* PdPtTe2 (P-3m1), 3 + 3 superlattice: DFT-PBEsol cell volume per atom 21 Å^3/atom
* orthorhombic As1 Gd2 O8 V1 (Pmma, orthorhombic), SL with (m, n) = (2, 2): PBEsol+U total magnetic moment per atom 1.2 μ_B/atom